We ran r2SCAN with HSE06 band edges on interstitial Ni in cubic Sc2O3 (Ia-3) (in the growth that favours it most, with chemical potentials relative to the elements of 0 eV for Ni) (remark: a lower state may be missing; not checked against measurements) and found that its formation energy E_f of the defect with charge +3 for a Fermi level at the top of the valence band is -3.75 eV, its formation energy E_f of the defect with charge +2 for a Fermi level at the top of the valence band is -3.10 eV, its formation energy E_f of the defect with charge +1 for a Fermi level at the top of the valence band is 0.01 eV, its formation energy E_f of the defect with charge 0 for a Fermi level at the top of the valence band is 3.61 eV and its defect formation energy with E_F halfway between the VBM and CBM is 2.59 eV. We ran r2SCAN+rVV10 with HSE06 band edges on Pb on Bi's site in rhombohedral Bi2Se3 (R-3m) (in the growth that favours it most, with chemical potentials relative to the elements of -1.33 eV for Pb and -1.09 eV for Bi) (remark: not checked against measurements) and found that its formation energy E_f of the defect with charge +1 for a Fermi level at the top of the valence band is 0.81 eV, its formation energy E_f of the defect with charge -1 for a Fermi level at the top of the valence band is 0.61 eV and its defect formation energy with E_F halfway between the VBM and CBM is 0.21 eV. We ran r2SCAN with HSE06 band edges on a Bi_Se center in ordered ZnSe0.25S0.75 (P-43m) (atomically ordered alloy, growth limit most favourable to defect formation, bismuth and selenium chemical potentials of 0 and -1.7 eV, respectively, measured from the elements) (remark: an unsure finite-size correction; not checked against measurements) and found that its formation energy E_f of the defect with charge +5 for a Fermi level at the top of the valence band is 0.56 eV and its formation energy E_f of the defect with charge +4 for a Fermi level at the top of the valence band is 0.71 eV. We ran HSE06 on interstitial Mo in cristobalite-like GeSe2 (I-42d) (with the pure elements as reservoirs) (remark: a lower state may be missing; a hybrid suits this metal reservoir poorly; not checked against measurements) and found that its formation energy E_f of the defect with charge -2 for a Fermi level at the top of the valence band is 5.74 eV and its formation energy E_f of the defect with charge -3 for a Fermi level at the top of the valence band is 7.67 eV. We ran r2SCAN with HSE06 band edges + a hydrogenic model with r2SCAN's band mass on an Y_Zn center in ordered Mg0.25Zn0.75Se (P-43m) (atomically ordered alloy, growth limit most favourable to defect formation, yttrium and zinc chemical potentials of -2.95 and 0 eV, respectively, measured from the elements) (remark: not checked against measurements) and found that its formation energy E_f of the defect with charge 0 for a Fermi level at the top of the valence band is 2.15 eV. When an Ar_i center in tetragonal O3PbTi (under the most favourable growth conditions for the dopant, Δμ_Ar = 0 eV relative to the elemental phase) is calculated with r2SCAN with HSE06 band edges (remark: a lower state may be missing; the guest may have taken a host atom's site; not checked against measurements), the formation energy E_f of the defect with charge +4 for a Fermi level at the top of the valence band is 3.06 eV, the formation energy E_f of the defect with charge +2 for a Fermi level at the top of the valence band is 3.51 eV, the formation energy E_f of the defect with charge 0 for a Fermi level at the top of the valence band is 5.22 eV and the defect formation energy with E_F halfway between the VBM and CBM is 5.22 eV. When a Zr_Ca center in fluorite CaF2 (chemical potentials referenced to the elemental phases) is calculated with HSE06 (remark: a hybrid suits this metal reservoir poorly; not checked against measurements), the formation energy E_f of the defect with charge -2 for a Fermi level at the top of the valence band is 22.12 eV. When W on Mg's site in MgZnO2 (Pmc21) (an ordered alloy, in the growth that favours it most, with chemical potentials relative to the elements of -0.14 eV for W and -2.66 eV for Mg) is calculated with r2SCAN with HSE06 band edges (remark: the host itself is unstable; the chemical potentials are unsure; an unsure finite-size correction; not checked against measurements), the formation energy E_f of the defect with charge +4 for a Fermi level at the top of the valence band is -6.25 eV and the formation energy E_f of the defect with charge +3 for a Fermi level at the top of the valence band is -4.97 eV. We ran r2SCAN+rVV10 with HSE06 band edges on a S_Te center in Bi3SbTe6 (R-3m) (ordered alloy, 6c site, 3 Bi neighbours at a mean 3.07 Å, most favourable growth conditions, Δμ_S = -0.35 eV and Δμ_Te = 0 eV relative to the elements) (remark: not checked against measurements) and found that its formation energy E_f of the defect with charge 0 for a Fermi level at the top of the valence band is 0.34 eV and its defect formation energy with E_F halfway between the VBM and CBM is 0.34 eV. We ran HSE06 on Rh on Si's site in HfSiO4 (I41/amd) (with the pure elements as reservoirs) (remark: an unsure finite-size correction; a hybrid suits this metal reservoir poorly; not checked against measurements) and found that its formation energy E_f of the defect with charge -5 for a Fermi level at the top of the valence band is 35.10 eV. When a Re_Zr center in ordered Hf0.5Zr0.5O2 (P21) (ordered alloy, elemental reference states for all atomic chemical potentials) is calculated with HSE06 (remark: a hybrid suits this metal reservoir poorly; not checked against measurements), the formation energy E_f of the defect with charge -1 for a Fermi level at the top of the valence band is 12.09 eV, the formation energy E_f of the defect with charge -2 for a Fermi level at the top of the valence band is 16.97 eV, the formation energy E_f of the defect with charge -3 for a Fermi level at the top of the valence band is 21.86 eV and the formation energy E_f of the defect with charge -4 for a Fermi level at the top of the valence band is 26.81 eV. When a Sr_Mg center in ordered Mg0.125Zn0.875Se (F-43m) (atomically ordered alloy, growth limit most favourable to defect formation, strontium and magnesium chemical potentials of -4.68 and -2.91 eV, respectively, measured from the elements) is calculated with r2SCAN with HSE06 band edges (remark: not converged with the cell's size; not checked against measurements), the formation energy E_f of the defect with charge +2 for a Fermi level at the top of the valence band is 2.06 eV, the formation energy E_f of the defect with charge 0 for a Fermi level at the top of the valence band is 1.87 eV and the defect formation energy with E_F halfway between the VBM and CBM is 1.87 eV. When a Re_In center in InSb (under the most favourable growth conditions for the dopant, Δμ_Re = 0 eV and Δμ_In = -0.41 eV relative to the elemental phases) is calculated with r2SCAN+rVV10 with HSE06 band edges (remark: an unsure finite-size correction; the defect may not keep this charge in a larger cell; not checked against measurements), the formation energy E_f of the defect with charge +2 for a Fermi level at the top of the valence band is 3.12 eV. When a Hf_Nb center in B-Nb2O5 (C2/c) (chemical potentials referenced to the elemental phases) is calculated with HSE06 (remark: a hybrid suits this metal reservoir poorly; not checked against measurements), the formation energy E_f of the defect with charge +1 for a Fermi level at the top of the valence band is -0.97 eV. When an Ar_i center in galena (PbS) (Fm-3m) (under the most favourable growth conditions for the dopant, Δμ_Ar = 0 eV relative to the elemental phase) is calculated with r2SCAN+rVV10 with HSE06 band edges (remark: a lower state may be missing; not checked against measurements), the formation energy E_f of the defect with charge 0 for a Fermi level at the top of the valence band is 3.14 eV and the defect formation energy with E_F halfway between the VBM and CBM is 3.14 eV. When a Bi_As center in ordered In0.25Al0.75As (P-43m) (atomically ordered alloy, growth limit most favourable to defect formation, bismuth and arsenic chemical potentials of 0 and -0.6 eV, respectively, measured from the elements) is calculated with r2SCAN with HSE06 band edges (remark: the defect may not keep this charge in a larger cell; not checked against measurements), the formation energy E_f of the defect with charge +2 for a Fermi level at the top of the valence band is 1.49 eV. We ran r2SCAN with HSE06 band edges on a Si_Al center in ordered Ga0.75Al0.25P (P-43m) (atomically ordered alloy, growth limit most favourable to defect formation, silicon and aluminum chemical potentials of 0 and -1.13 eV, respectively, measured from the elements) (remark: not checked against measurements) and found that its formation energy E_f of the defect with charge +1 for a Fermi level at the top of the valence band is -1.03 eV, its formation energy E_f of the defect with charge -1 for a Fermi level at the top of the valence band is 3.93 eV and its defect formation energy with E_F halfway between the VBM and CBM is 0.12 eV. We ran HSE06 on a Sb_Zn center in ordered Mg0.5Zn0.5Se (P-4m2) (ordered alloy, elemental reference states for all atomic chemical potentials) (remark: not checked against measurements) and found that its formation energy E_f of the defect with charge -1 for a Fermi level at the top of the valence band is 5.86 eV. When interstitial P in rock-salt PbSe (Fm-3m) (in the growth that favours it most, with chemical potentials relative to the elements of 0 eV for P) is calculated with r2SCAN+rVV10 with HSE06 band edges (remark: a lower state may be missing; not checked against measurements), the formation energy E_f of the defect with charge +3 for a Fermi level at the top of the valence band is 1.92 eV, the formation energy E_f of the defect with charge +2 for a Fermi level at the top of the valence band is 2.61 eV, the formation energy E_f of the defect with charge 0 for a Fermi level at the top of the valence band is 2.64 eV and the formation energy E_f of the defect with charge -1 for a Fermi level at the top of the valence band is 2.96 eV. When a Pt_Ta center in Aurivillius-phase Bi2O9SrTa2 (Cmc21) (chemical potentials referenced to the elemental phases) is calculated with HSE06 (remark: a lower state may be missing; a hybrid suits this metal reservoir poorly; not checked against measurements), the formation energy E_f of the defect with charge -3 for a Fermi level at the top of the valence band is 17.89 eV. When Ge on Al's site in rhombohedral LaAlO3 (R-3c) (with chemical potentials relative to the elements of 0 eV for Ge and 0 eV for Al) is calculated with r2SCAN with HSE06 band edges (remark: not checked against measurements), the formation energy E_f of the defect with charge +1 for a Fermi level at the top of the valence band is 1.33 eV, the formation energy E_f of the defect with charge -1 for a Fermi level at the top of the valence band is 12.18 eV and the defect formation energy with E_F halfway between the VBM and CBM is 3.99 eV. We ran r2SCAN with HSE06 band edges on a N_i center in Dy2O3 (Ia-3) (under the most favourable growth conditions for the dopant, Δμ_N = -1.03 eV relative to the elemental phase) (remark: a lower state may be missing; the guest's 4f shell is frozen; not checked against measurements) and found that its formation energy E_f of the defect with charge +3 for a Fermi level at the top of the valence band is 0.32 eV and its formation energy E_f of the defect with charge +2 for a Fermi level at the top of the valence band is 1.06 eV. When a Si_i center in ordered In0.5Al0.5P (P-4m2) (under the most favourable growth conditions for the dopant, Δμ_Si = 0 eV relative to the elemental phase) is calculated with r2SCAN with HSE06 band edges (remark: a lower state may be missing; not checked against measurements), the formation energy E_f of the defect with charge +2 for a Fermi level at the top of the valence band is 1.54 eV, the formation energy E_f of the defect with charge +1 for a Fermi level at the top of the valence band is 2.93 eV, the formation energy E_f of the defect with charge 0 for a Fermi level at the top of the valence band is 3.90 eV, the formation energy E_f of the defect with charge -1 for a Fermi level at the top of the valence band is 5.96 eV, the formation energy E_f of the defect with charge -2 for a Fermi level at the top of the valence band is 8.08 eV and the defect formation energy with E_F halfway between the VBM and CBM is 3.80 eV. We ran r2SCAN with HSE06 band edges on a Sc_Al center in ordered In0.125Al0.875N (Cm) (ordered alloy, 2a site coordinated by 4 N at an average distance of 1.91 Å, Δμ_Sc = -4.17 eV and Δμ_Al = -3.06 eV relative to the elemental phases) (remark: not checked against measurements) and found that its formation energy E_f of the defect with charge +1 for a Fermi level at the top of the valence band is 0.82 eV, its formation energy E_f of the defect with charge 0 for a Fermi level at the top of the valence band is 0.93 eV, its formation energy E_f of the defect with charge -1 for a Fermi level at the top of the valence band is 6.19 eV and its defect formation energy with E_F halfway between the VBM and CBM is 0.93 eV.